Simulation summary

Pd2Nb (Immm, orthorhombic)
functional: HSE06 hybrid DFT
remark: not checked against measurements
G/A (ballistic) across (001): 0.578 ×10¹⁵ S/m²
G/A (ballistic) across (100): 1.01 ×10¹⁵ S/m²
G/A (ballistic) across (010): 0.888 ×10¹⁵ S/m²
G/A (ballistic) across (110): 0.992 ×10¹⁵ S/m²
G/A (ballistic) across (101): 0.997 ×10¹⁵ S/m²
G/A (ballistic) across (011): 0.844 ×10¹⁵ S/m²

LuSi (Cmcm, orthorhombic), crystal structure from r2SCAN, cell edges c, a, b in order of increasing length
functional: DFT (PBEsol)
G/A (ballistic) across (111): 0.580 ×10¹⁵ S/m²

RhTaSi (Pnma, orthorhombic), r2SCAN cell and atomic positions, with c > a > b
functional: HSE06 hybrid DFT
G/A (ballistic) across (111): 0.141 ×10¹⁵ S/m²

Pd3S (Cmcm, orthorhombic), r2SCAN-optimized geometry with lattice parameters b < c < a
functional: r2SCAN meta-GGA
G/A (ballistic) across (001): 0.226 ×10¹⁵ S/m²
G/A (ballistic) across (100): 0.328 ×10¹⁵ S/m²
G/A (ballistic) across (010): 0.191 ×10¹⁵ S/m²
G/A (ballistic) across (110): 0.264 ×10¹⁵ S/m²
G/A (ballistic) across (101): 0.272 ×10¹⁵ S/m²
G/A (ballistic) across (011): 0.201 ×10¹⁵ S/m²

Li2BaMg2Ge2 (R-3m), r2SCAN structure
functional: HSE06 hybrid DFT
remark: its Fermi surface is small, so slight doping could change this greatly
G/A (ballistic) across (0001): 0.00986 ×10¹⁵ S/m²
G/A (ballistic) across (10-10): 0.0103 ×10¹⁵ S/m²
G/A (ballistic) across (11-20): 0.0103 ×10¹⁵ S/m²
G/A (ballistic) across (10-11): 0.0103 ×10¹⁵ S/m²

Bi3Ni (Pnma, orthorhombic), r2SCAN cell and atomic positions, with c > a > b
functional: r2SCAN meta-GGA
remark: without dispersion, so weakly bound layers or chains may lie too far apart
G/A (ballistic) across (111): 0.419 ×10¹⁵ S/m²

In11Sr3 (Immm, orthorhombic), r²SCAN geometry, a < b < c setting
functional: r2SCAN meta-GGA
G/A (ballistic) across (001): 0.354 ×10¹⁵ S/m²
G/A (ballistic) across (100): 0.379 ×10¹⁵ S/m²
G/A (ballistic) across (010): 0.314 ×10¹⁵ S/m²
G/A (ballistic) across (110): 0.374 ×10¹⁵ S/m²
G/A (ballistic) across (101): 0.376 ×10¹⁵ S/m²
G/A (ballistic) across (011): 0.344 ×10¹⁵ S/m²

Au3K2 (Immm, orthorhombic), r²SCAN geometry, a < b < c setting
functional: r2SCAN meta-GGA
G/A (ballistic) across (001): 0.128 ×10¹⁵ S/m²
G/A (ballistic) across (100): 0.289 ×10¹⁵ S/m²
G/A (ballistic) across (010): 0.301 ×10¹⁵ S/m²
G/A (ballistic) across (110): 0.337 ×10¹⁵ S/m²
G/A (ballistic) across (101): 0.278 ×10¹⁵ S/m²
G/A (ballistic) across (011): 0.281 ×10¹⁵ S/m²

AuLi2Sb (F-43m, cubic), geometry optimized at the r²SCAN level
functional: LAK
remark: the lattice has imaginary phonons at 295 K in one or more functionals
G/A (ballistic) across (001): 0.0574 ×10¹⁵ S/m²
G/A (ballistic) across (110): 0.0558 ×10¹⁵ S/m²
G/A (ballistic) across (111): 0.0534 ×10¹⁵ S/m²

ZrSb (P213, cubic), geometry optimized at the r²SCAN level
functional: r2SCAN meta-GGA
G/A (ballistic) across (001): 0.399 ×10¹⁵ S/m²
G/A (ballistic) across (110): 0.388 ×10¹⁵ S/m²
G/A (ballistic) across (111): 0.401 ×10¹⁵ S/m²

Cu2SrSi2 (I4/mmm, tetragonal), geometry optimized at the r²SCAN level
functional: r2SCAN meta-GGA
G/A (ballistic) across (001): 0.664 ×10¹⁵ S/m²
G/A (ballistic) across (100): 0.568 ×10¹⁵ S/m²
G/A (ballistic) across (110): 0.552 ×10¹⁵ S/m²
G/A (ballistic) across (101): 0.586 ×10¹⁵ S/m²
G/A (ballistic) across (111): 0.563 ×10¹⁵ S/m²

Li2CdPb (Fm-3m), r2SCAN structure
functional: DFT (PBEsol)
G/A (ballistic) across (001): 0.627 ×10¹⁵ S/m²
G/A (ballistic) across (110): 0.687 ×10¹⁵ S/m²
G/A (ballistic) across (111): 0.697 ×10¹⁵ S/m²

AuAl (P21/m)
functional: r2SCAN meta-GGA
remark: not checked against measurements
G/A (ballistic) across (111): 0.542 ×10¹⁵ S/m²
average Sharvin conductance per unit area over all plane orientations: 0.553 ×10¹⁵ S/m²

Rh3LaSi2 (P6/mmm, hexagonal)
functional: r2SCAN with spin–orbit coupling
remark: not checked against measurements; the lattice has imaginary phonons at 295 K in one or more functionals
G/A (ballistic) across (0001): 0.673 ×10¹⁵ S/m²
G/A (ballistic) across (10-10): 0.238 ×10¹⁵ S/m²
G/A (ballistic) across (11-20): 0.239 ×10¹⁵ S/m²
G/A (ballistic) across (10-11): 0.570 ×10¹⁵ S/m²
average Sharvin conductance per unit area over all plane orientations: 0.422 ×10¹⁵ S/m²

CuAuSn (I4/mmm)
functional: r2SCAN meta-GGA
remark: not checked against measurements
G/A (ballistic) across (001): 0.526 ×10¹⁵ S/m²
G/A (ballistic) across (100): 0.758 ×10¹⁵ S/m²
G/A (ballistic) across (110): 0.727 ×10¹⁵ S/m²
G/A (ballistic) across (101): 0.758 ×10¹⁵ S/m²
G/A (ballistic) across (111): 0.729 ×10¹⁵ S/m²
average Sharvin conductance per unit area over all plane orientations: 0.690 ×10¹⁵ S/m²

Cd2Sr (Imma, orthorhombic), r²SCAN geometry, a < b < c setting
functional: DFT (PBEsol)
G/A (ballistic) across (111): 0.390 ×10¹⁵ S/m²

SnZnY (P63/mmc, hexagonal), geometry optimized at the r²SCAN level
functional: HSE06 hybrid DFT
G/A (ballistic) across (0001): 0.0949 ×10¹⁵ S/m²
G/A (ballistic) across (10-10): 0.145 ×10¹⁵ S/m²
G/A (ballistic) across (11-20): 0.145 ×10¹⁵ S/m²
G/A (ballistic) across (10-11): 0.144 ×10¹⁵ S/m²

B2 InPd, geometry optimized at the r²SCAN level
functional: HSE06 hybrid DFT
G/A (ballistic) across (001): 0.826 ×10¹⁵ S/m²
G/A (ballistic) across (110): 0.811 ×10¹⁵ S/m²
G/A (ballistic) across (111): 0.844 ×10¹⁵ S/m²

AlPtY (Pnma, orthorhombic), r2SCAN cell and atomic positions, with c > a > b
functional: r2SCAN with spin–orbit coupling
G/A (ballistic) across (111): 0.373 ×10¹⁵ S/m²

Be3Nb (R-3m, rhombohedral), geometry optimized at the r²SCAN level
functional: DFT (PBEsol)
G/A (ballistic) across (0001): 0.327 ×10¹⁵ S/m²
G/A (ballistic) across (10-10): 0.418 ×10¹⁵ S/m²
G/A (ballistic) across (11-20): 0.414 ×10¹⁵ S/m²
G/A (ballistic) across (10-11): 0.415 ×10¹⁵ S/m²

Pb3Ba5 (I4/mcm, tetragonal), geometry optimized at the r²SCAN level
functional: DFT (PBEsol)
remark: the structure isn't fully relaxed
G/A (ballistic) across (001): 0.0395 ×10¹⁵ S/m²
G/A (ballistic) across (100): 0.0803 ×10¹⁵ S/m²
G/A (ballistic) across (110): 0.0827 ×10¹⁵ S/m²
G/A (ballistic) across (101): 0.0764 ×10¹⁵ S/m²
G/A (ballistic) across (111): 0.0797 ×10¹⁵ S/m²

antiperovskite InLa3C, geometry optimized at the r²SCAN level
functional: HSE06 hybrid DFT
G/A (ballistic) across (001): 0.145 ×10¹⁵ S/m²
G/A (ballistic) across (110): 0.141 ×10¹⁵ S/m²
G/A (ballistic) across (111): 0.142 ×10¹⁵ S/m²

Ga6La (P4/nbm, tetragonal), geometry optimized at the r²SCAN level
functional: LAK
G/A (ballistic) across (001): 0.145 ×10¹⁵ S/m²
G/A (ballistic) across (100): 0.259 ×10¹⁵ S/m²
G/A (ballistic) across (110): 0.293 ×10¹⁵ S/m²
G/A (ballistic) across (101): 0.229 ×10¹⁵ S/m²
G/A (ballistic) across (111): 0.264 ×10¹⁵ S/m²

La4C2Br5 (Immm, orthorhombic), r²SCAN geometry, a < b < c setting
functional: LAK
remark: without dispersion, so weakly bound layers or chains may lie too far apart
G/A (ballistic) across (111): 0.173 ×10¹⁵ S/m²